Computed values

- amorphous In-Ga-Zn oxide (In:Ga:Zn = 1:1:4), O atom (bonded to 2 In and 2 Zn; to 1 In and 3 Zn without the defect; 2.70 Å from the defect) at an O vacancy (charge +2; the missing O was bonded to 2 In, 1 Ga and 1 Zn; nearest metals In at 1.9 Å, Zn at 2.0 Å, Ga at 2.4 Å, In at 2.6 Å and Zn at 3.2 Å): r²SCAN (remark: not checked against measurements; a learned potential made the glass; without the cell's charged background, about 0.2 eV higher per unit of positive charge; with the core hole its sign may differ) O 1s XPS binding energy shift (initial-state approximation) referenced to the mean of all O sites in the defect-free film 0.06 eV, ΔEB(O 1s, initial state) with respect to the same site in the defect-free cell -0.27 eV
- polar o-HfO₂ with 6.25% of the cations replaced by Ti, (111) epitaxial film, biaxial strain of 0%, alloy modelled by one Hf₃₀Ti₂O₆₄ SQS, spatially uniform switching via a tetragonal structure: r2SCAN+rVV10 (remark: the tetragonal structure is distorted) volume per cation at the transition state 33.19 Å^3, theoretical bandgap (at the transition state) 3.67 eV
- amorphous SiBCN (hydrogen content 8 at.%, cell composition Si₂₈B₂₄N₅₄C₈H₁₀), reaction Si-N + H2 → Si-H + H-N of one molecule with one Si-N bond, one site chosen for a low TS energy: bond length 1.86 Å, Si under attack bound to 3 N and 1 C, departing N bound to 3 Si at 107° and 119° from the bond: PBE0-D3(BJ) on r2SCAN+rVV10 geometries (remark: the same calculation in r2SCAN+rVV10 missed its lab check on reaction energies; the glass is a bond-switching model; this glass's gap and easiest reactions may be those of defects) ΔE_rxn (vs. free molecule + empty glass, negative = favourable) -0.92 eV
- NH₄⁺-assisted Si–O cleavage by aqueous HF₂⁻ in the Si(OH)₃-OSi(OH)₃ model of SiO₂, associative route in 1 M pre-associated etchant with 3 extra explicit solvent waters: ωB97M-V/C-PCM//B3LYP-D4 (remark: this method missed its lab check; the change with temperature is unreliable) base-10 logarithm of the per-bond Eyring rate in s⁻¹ at 80 °C and a pre-associated etchant concentration of 1 mol L⁻¹ 5.7
- solid Al(NMe3)H3, hypothetical molecular solid isotypic with the gallium analogue, R3m, Z(primitive) = 1: rev-vdW-DF2 (remark: this method missed its lab check on differences between like compounds; probably too high, as the crystal has no thermal expansion or disorder; the crystal has an imaginary mode) molar entropy of sublimation at T = 298 K and p = 1 bar 150 J/(mol K)
- β-Ga2O3 (C2/m) with Cl on 2.78% of the O sites (1.6×10²¹ cm⁻³), periodic array of neutral dopants, site beside 3 Ga (1 of them tetrahedral), at the undoped r2SCAN lattice, site symmetry m, no spin-orbit coupling: HSE06 on r2SCAN geometries (remark: this method missed its lab check) εF − εv 5.415 eV, blue shift of the absorption edge 1.290 eV, m*e,opt 0.453 m_0, unscreened plasma energy ħω_p 2.20 eV
- bare TiSi₂ (001) substrate (C54 phase), surface Si atom (bonded to H, 2 Si and 4 Ti; level with the adsorbate-free surface's top heavy atom) beside adsorbed atomic H, coverage = 0.64/nm2: PBEsol ΔSCF on r2SCAN+rVV10 geometries (remark: its lab check passed, but had no case like this; the thin slab distorts; the surface is metastable, as it has a lower form) Si 2p3/2 core-level binding energy (CLBE, Fermi-level reference, aligned to one measured peak) 99.63 eV, Si 2p3/2 chemical shift referenced to the substrate's own Si 2p3/2 line 0.48 eV
- WF₆ on NH-terminated TiN(111), with 1 ML NH in the next-layer N sites, molecular adsorption, coverage 1.08 nm⁻²: r2SCAN+rVV10 (remark: an idealized termination) deformation energy of the substrate 0.06 eV, deformation energy of the adsorbate 0.30 eV, interaction energy of the deformed adsorbate and surface -1.59 eV, nonlocal vdW term of the adsorption energy -0.25 eV
- Al1 Y1 Zn1 in P6₃/mmc, relaxed using the r2SCAN functional: r2SCAN + SOC + Boltzmann transport with a constant mean free path (remark: the same calculation in r2SCAN missed its lab check) 295 K ordinary Hall coeff. (low field, B along a, − for electrons, + for holes) 2.40 ×10⁻¹⁰ m³/C, ordinary Hall coefficient R0 in the low-field limit (T = 295 K, H ∥ c, negative for electrons) 1.04 ×10⁻¹⁰ m³/C, ordinary Hall coefficient R0 in the weak-field limit at 295 K, averaged over directions (negative for electron-like carriers) 1.95 ×10⁻¹⁰ m³/C
- the gas-phase dissociation Nb(NtBu)Cl → Nb(NtBu) + Cl: ωB97M-V//ωB97X-D3(BJ) (remark: not checked against measurements) dissociation energy at 0 K 4.79 eV
- zinc telluride in F-43m, Ga_Zn at the (111) CTB, rotation twin, q = +1: r²SCAN Q_Bader(Ga), site nearest the fault plane 0.73 e, nearest-neighbour distance of Ga at the site closest to the fault plane 2.655 Å, Bader charge on Ga in the bulk-like region far from the fault 0.73 e, shortest bond length of Ga in the bulk-like region away from the fault 2.652 Å
- one Mn atom on free-standing graphene with a six-atom hole (one ring) whose 6 rim atoms each carry one F, where it lands: r2SCAN+rVV10 QB(Mn) 0.69 e, Hirshfeld moment on Mn 5.28 μ_B, net spin moment 5 μ_B, nearest-neighbor Mn–C distance 2.11 Å
- non-crystalline SiO₂ with 4.1 surface OH groups per square nanometer, reaction [C2H3O2]* + HfCl4 → Cl* + [C2H3O2]HfCl3 at a full inhibitor layer of acetic acid (bound by AcOH + OH* → C2H3O2* + H2O; 3.4 per nm²), less one molecule per cell,, 1.45 nm² supercell: optB88-vdW//r2SCAN+rVV10 (remark: not checked against measurements; one patch of a glass that a learned potential made; the slab has a lower form) ΔE‡ relative to the separated reactants 0.12 eV, transition-state energy relative to the adsorbed state 1.37 eV, energy of the adsorbed products relative to the separated reactants -0.90 eV, reaction energy between isolated reactants and isolated products 0.20 eV
- hafnium monosilicide in Pnma, (111) face, outer planes as cut: Hf/Si/Si/Hf at depths of 0.0/0.7/1.0/1.7 Å, axes: 6.9 × 3.8 × 5.2 Å: rev-vdW-DF2 (remark: not checked against measurements) WF 3.72 eV
- substrate-free 1L 2H-MoSe₂ containing an intralayer Si interstitial: HSE (remark: the same atoms are lower as another defect; such sites, shapes and spins missed their lab check) μ_spin, net, at charge +1 1 μ_B, d_min(Si–Se) in charge state +1 2.29 Å, Bader (QTAIM) charge of the Si atom, q = +1 1.09 e, μ_spin, net, at charge 0 0.0 μ_B, d_min(Si–Mo) in charge state 0 2.27 Å, Bader (QTAIM) charge of the Si atom, q = 0 1.72 e
- a shorted capacitor of polar (Pca21) Hf0.5Zr0.5O2 (001) on W(110) and under Mo(110), 8 cation planes thick, ordered alloy, bcc W and bcc Mo strained to fit the film, abrupt single-domain model, polarization counted from cubic fluorite, polarized toward the top interface: LDA on r2SCAN+rVV10 geometries (remark: the same calculation in HSE06 missed its lab check) electron Schottky barrier height with polarization pointing away from the interface 1.26 eV, electron injection barrier at the electrode to which the polarization points 1.14 eV, Schottky barrier for holes ΦBp (P away from the contact) 2.74 eV, hole Schottky barrier height with polarization pointing toward the interface 2.85 eV
- alpha-quartz germanium dioxide, pair made of an oxygen vacancy and an oxygen vacancy, ground-state structure at each charge state q: r²SCAN (remark: not checked against measurements) Ω_rel for q = -1 with EF at the valence-band maximum -6.1 Å^3, relaxation volume at charge -1, Fermi level at the bottom of the conduction band -12.7 Å^3
- 4H-SiC in P63mc, Sc on Si's site, on the quasi-cubic site of Si, net spin 1 μB at charge 0 and 0 μB at charge -1: HSE (remark: such energies were too low in their lab check) vertical emission energy for recombination of a conduction band electron with the defect in charge state 0 2.23 eV, vertical photoionization energy for electron emission from charge state -1 3.01 eV, vertical transition energy for radiative hole capture, initial charge state -1 0.13 eV, optical ionization energy (vertical) for hole detrapping from charge 0 0.91 eV
- aluminum nitride, vanadium atom occupying an aluminum lattice site: HSE nearest-neighbour distance dNN of V (neighbour: N), charge -1 2.04 Å, off-centre displacement of the V atom at charge -1 0.07 Å
- adsorbed CO on Pt(111): r2SCAN+rVV10//rev-vdW-DF2 (remark: the same calculation in rev-vdW-DF2 missed its lab check on binding energies) harmonic ΔG_ads at 200 °C, 10 Pa -0.96 eV, harmonic ΔG_ads at 300 °C, 10 Pa -0.72 eV, harmonic ΔG_ads at 400 °C, 10 Pa -0.49 eV
- bare Co(0001), surface Co atom (bonded to 9 Co, and to N of the adsorbate; 0.1 Å above the adsorbate-free surface's top heavy atom) beside intact adsorbed aniline, coverage 1.19 per nm²: PBEsol ΔSCF on r2SCAN+rVV10 geometries (remark: its lab check passed, but had no case like this; about the mean of a spin-split line) Co 2p3/2 chemical shift referenced to the substrate's own Co 2p3/2 line -0.14 eV
- the gas-phase protolysis CoCp(CO)2 + CH3OH → Co(CH3O)(CO)2 + CpH: ωB97M-V//ωB97X-D3(BJ) (remark: this method missed its lab check on activation energies; the saddle lies below the separated products) activation enthalpy ΔH‡ at 298 K for the triplet pathway from isolated reactants 104.6 kJ mol⁻¹
- clean (110) surface of molybdenum, reacted HBr (split into Br (on Mo) and H (on Mo)), coverage = 0.89/nm2: r2SCAN on r2SCAN+rVV10 geometries (remark: other products may be lower) WF after adsorption 4.51 eV
- Si(100)-(2×1), with one H on each dimer atom, after replacing 5.1 H per nm² by Cl, reaction H(surface) + 1/2 Cl2(g) → Cl(surface) + 1/2 H2(g), 1.18 nm² cell: r2SCAN+rVV10 (remark: this method missed its lab check on metals) mean ΔE_rxn from zero up to this coverage -1.78 eV